At the HSE06 on r2SCAN geometries level, a Ga atom (bonded to 4 O; 2.61 Å from the defect) at interstitial H (charge -1; as a hydroxyl; nearest metals Zn at 2.3 Å, Zn at 2.4 Å, Ga at 2.5 Å, Ga at 2.6 Å and Zn at 2.7 Å) in In-Ga-Zn oxide (amorphous, 2:3:1 metal atomic ratio) (remark: such values missed their lab check; a learned potential made the glass; metals trap two of the electrons, and in HSE06 such forms are almost never as stable as charge +1; the sign means little, as η is near 1) shows a quadrupole coupling C_Q of ⁷¹Ga of 6.1 MHz.
According to r²SCAN, a Ga atom (bonded to 4 O at 1.82 to 1.86 Å) in amorphous Ga-Zn mixed oxide with a molar Ga-to-Zn ratio of 5:1 (quenched, defect-free, sample ID 4) (remark: such values missed their lab check; a learned potential made the glass) has a quadrupole coupling C_Q of ⁷¹Ga of -13.0 MHz and a field-gradient asymmetry η of 0.84.
According to HSE06 on r2SCAN geometries, a Ga atom (bonded to 4 O; 3.74 Å from the defect) at an O vacancy holding one H (charge -1; as H on metal; the missing O was bonded to 1 In and 3 Ga; nearest metals Ga at 1.8 Å, Ga at 2.0 Å, In at 2.5 Å, Ga at 2.5 Å and Ga at 3.1 Å) in In-Ga-Zn oxide (amorphous, 1:4:1 metal atomic ratio) (remark: such values missed their lab check; a learned potential made the glass; metals trap two of the electrons, and in HSE06 such forms are almost never as stable as charge +1) has a quadrupole coupling C_Q of ⁷¹Ga of 24.1 MHz.
At the HSE06 on r2SCAN geometries level, a Ga atom (bonded to 4 O at 1.80 to 1.93 Å) in amorphous Ga-Zn mixed oxide with a molar Ga-to-Zn ratio of 1:5 (quenched, defect-free, sample ID 7) (remark: such values missed their lab check; a learned potential made the glass) shows a quadrupole coupling C_Q of ⁷¹Ga of 35.5 MHz.
At the HSE06 on r2SCAN geometries level, a Ga atom (bonded to 4 O; 3.34 Å from the defect) at an O vacancy holding one H (charge +1; as H on metal; the missing O was bonded to 2 Ga and 1 Zn; nearest metals Ga at 1.8 Å, Ga at 1.9 Å, Zn at 2.6 Å, Zn at 2.9 Å and Ga at 3.3 Å) in amorphous Ga-Zn oxide (Ga:Zn = 1:1) (remark: such values missed their lab check; a learned potential made the glass) shows a quadrupole coupling C_Q of ⁷¹Ga of 31.7 MHz.
At the HSE06 on r2SCAN geometries level, a Ga atom (bonded to 4 O; 3.92 Å from the defect) at an O vacancy holding one H (charge -1; as H on metal; the missing O was bonded to 3 Ga; nearest metals Ga at 1.7 Å, Ga at 1.8 Å, Ga at 2.2 Å, In at 3.2 Å and Ga at 3.4 Å) in amorphous In-Ga mixed oxide with a molar In-to-Ga ratio of 1:5 (remark: such values missed their lab check; a learned potential made the glass; metals trap two of the electrons, and in HSE06 such forms are almost never as stable as charge +1; the sign means little, as η is near 1) shows a quadrupole coupling C_Q of ⁷¹Ga of -21.9 MHz.
At the LAK on r2SCAN geometries level, a Ga atom (bonded to 4 O; 2.35 Å from the defect) at two interstitial H from a split H2 (charge 0; as one H on metal and a hydroxyl; the metals nearest to either H are Zn at 1.6 Å, Zn at 1.9 Å, Ga at 2.3 Å, Zn at 2.5 Å and In at 2.7 Å) in In-Ga-Zn oxide (amorphous, 3:1:2 metal atomic ratio) (remark: such values missed their lab check; a learned potential made the glass; includes a lasting rearrangement of the glass) shows a quadrupole coupling C_Q of ⁷¹Ga of -22.5 MHz.
According to HSE06 on r2SCAN geometries, a Ga atom (bonded to 5 O at 1.89 to 2.02 Å) (the higher in coupling of 2 such) in Ga2O3 (amorphous) (quenched, defect-free, sample ID 5) (remark: such values missed their lab check; a learned potential made the glass) has a quadrupole coupling C_Q of ⁷¹Ga of 16.5 MHz.
According to r²SCAN, a Ga atom (bonded to 4 O at 1.82 to 1.91 Å) in amorphous In-Ga mixed oxide with a molar In-to-Ga ratio of 1:2 (quenched, defect-free, sample ID 7) (remark: such values missed their lab check; a learned potential made the glass) has a quadrupole coupling C_Q of ⁷¹Ga of -23.0 MHz and a field-gradient asymmetry η of 0.19.
According to LAK on r2SCAN geometries, a Ga atom (bonded to 4 O; 2.84 Å from the defect) at an O vacancy holding one H (charge -1; as H on metal; the missing O was bonded to 1 In, 1 Ga and 1 Zn; nearest metals In at 1.9 Å, Ga at 2.0 Å, Zn at 2.4 Å, In at 2.5 Å and Ga at 3.0 Å) in In-Ga-Zn oxide (amorphous, 3:2:1 metal atomic ratio) (remark: such values missed their lab check; a learned potential made the glass; it may ionize in a larger cell; metals trap two of the electrons, and in HSE06 such forms are almost never as stable as charge +1; includes a lasting rearrangement of the glass; the sign means little, as η is near 1) has a quadrupole coupling C_Q of ⁷¹Ga of -15.7 MHz.
According to r²SCAN, a Ga atom (bonded to 4 O; 3.87 Å from the defect) at an O vacancy (charge +2; the missing O was bonded to 1 Ga and 2 Zn; nearest metals Zn at 1.9 Å, Ga at 2.2 Å, Zn at 2.6 Å, Ga at 3.2 Å and Ga at 3.9 Å) in amorphous Ga-Zn mixed oxide with a molar Ga-to-Zn ratio of 1:2 (remark: such values missed their lab check; a learned potential made the glass; includes a lasting rearrangement of the glass; the sign means little, as η is near 1) has a quadrupole coupling C_Q of ⁷¹Ga of 18.0 MHz and a field-gradient asymmetry η of 0.93.
According to HSE06 on r2SCAN geometries, a Ga atom (bonded to 4 O; 3.49 Å from the defect) at an O vacancy holding one H (charge -1; as H on metal; the missing O was bonded to 2 Ga and 2 Zn; nearest metals Ga at 1.8 Å, Zn at 2.1 Å, Zn at 2.1 Å, Ga at 2.4 Å and Ga at 3.3 Å) in amorphous Ga-Zn mixed oxide with a molar Ga-to-Zn ratio of 2:1 (remark: such values missed their lab check; a learned potential made the glass; metals trap two of the electrons; includes a lasting rearrangement of the glass) has a quadrupole coupling C_Q of ⁷¹Ga of -19.3 MHz.
According to r²SCAN, a Ga atom (bonded to 4 O at 1.81 to 1.97 Å) in amorphous In-Ga-Zn oxide (In:Ga:Zn = 2:1:3) (defect-free, quenched sample 7) (remark: such values missed their lab check; a learned potential made the glass; the sign means little, as η is near 1) has a quadrupole coupling C_Q of ⁷¹Ga of 22.6 MHz and a field-gradient asymmetry η of 0.91.
At the LAK on r2SCAN geometries level, a Ga atom (bonded to 4 O; 3.65 Å from the defect) at interstitial H (charge -1; as H on metal; nearest metals Ga at 1.7 Å, In at 1.8 Å, Zn at 3.0 Å, In at 3.0 Å and Zn at 3.1 Å) in In-Ga-Zn oxide (amorphous, 2:1:2 metal atomic ratio) (remark: such values missed their lab check; a learned potential made the glass; usually not the lowest form at this charge; includes a lasting rearrangement of the glass) shows a quadrupole coupling C_Q of ⁷¹Ga of -4.8 MHz.
At the LAK on r2SCAN geometries level, a Ga atom (bonded to 5 O; 3.79 Å from the defect) at an O vacancy (charge 0; the missing O was bonded to 1 In and 2 Ga; nearest metals In at 1.5 Å, Ga at 1.9 Å, In at 3.2 Å, Ga at 3.2 Å and Ga at 3.4 Å) in amorphous In-Ga mixed oxide with a molar In-to-Ga ratio of 2:1 (remark: such values missed their lab check; a learned potential made the glass; includes a lasting rearrangement of the glass) shows a quadrupole coupling C_Q of ⁷¹Ga of 14.2 MHz.
At the HSE06 on r2SCAN geometries level, a Ga atom (bonded to 4 O; 3.33 Å from the defect) at an O vacancy holding one H (charge -1; as H on metal; the missing O was bonded to 1 In and 2 Ga; nearest metals Ga at 1.9 Å, In at 2.0 Å, Ga at 2.5 Å, Zn at 2.7 Å and In at 3.1 Å) in In-Ga-Zn oxide (amorphous, 1:2:1 metal atomic ratio) (remark: such values missed their lab check; a learned potential made the glass; metals trap two of the electrons, and in HSE06 such forms are almost never as stable as charge +1; includes a lasting rearrangement of the glass) shows a quadrupole coupling C_Q of ⁷¹Ga of 19.1 MHz.
At the HSE06 on r2SCAN geometries level, a Ga atom (bonded to 4 O; 3.41 Å from the defect) at interstitial H (charge +1; as a hydroxyl; nearest metals Zn at 2.6 Å, In at 2.6 Å, In at 2.7 Å, Zn at 2.9 Å and Ga at 3.2 Å) in non-crystalline InGaZnO4 formed by cooling at 270 kelvin per picosecond (remark: such values missed their lab check; a learned potential made the glass; includes a lasting rearrangement of the glass) shows a quadrupole coupling C_Q of ⁷¹Ga of 12.4 MHz.
At the HSE06 on r2SCAN geometries level, a Ga atom (bonded to 4 O; 2.58 Å from the defect) at an O vacancy holding one H (charge -1; as H on metal; the missing O was bonded to 1 In, 1 Ga and 2 Zn; nearest metals Zn at 1.5 Å, Ga at 1.7 Å, Zn at 2.0 Å, In at 2.6 Å and Ga at 3.5 Å) in In-Ga-Zn oxide (amorphous, 1:3:6 metal atomic ratio) (remark: such values missed their lab check; a learned potential made the glass; metals trap two of the electrons, and in HSE06 such forms are almost never as stable as charge +1; the sign means little, as η is near 1) shows a quadrupole coupling C_Q of ⁷¹Ga of -23.1 MHz.